Simulation summary

A 2D sheet of CoMnTe2 (space group P-4m2, no. 115) (3 layers) was studied in rVV10 (remark: doubtful: the cells may be in different spin or electronic states, so their differences needn't come from the stated change), where its vacuum work function equals 4.48 eV.
AlZnCuPd (1 1 0) (space group P4mm, no. 99) (12.9 Å film) was studied in HISS (remark: doubtful: it includes the strain energy of another functional's geometry), where its surface formation energy equals 1.29 J m⁻².